formula; space group; theory; result
CsPdNpTe3; P21/m; r2SCAN+rVV10; largest sphere-integrated spin magnetic moment 3.53 Bohr magnetons
T′-phase lanthanum copper oxide; -; r2SCAN; "mean Bader effective charge QB of La 2.11 e; mean Bader effective charge QB of Cu 1.02 e; mean Bader effective charge QB of O -1.31 e"
ordered Mg0.75Zn0.25O; Cm; r2SCAN; "stiffness coefficient c11 177 GPa; stiffness coefficient c12 102 GPa; stiffness coefficient c13 89.5 GPa; stiffness coefficient c22 206 GPa; stiffness coefficient c23 108 GPa; stiffness coefficient c33 202 GPa"
Zr2Ta; C2/m; r2SCAN; "orbital-resolved DOS at EF for Zr 4d (eV⁻¹ per Zr atom) 0.80; orbital-resolved DOS at EF for Ta 5d (eV⁻¹ per Ta atom) 0.69"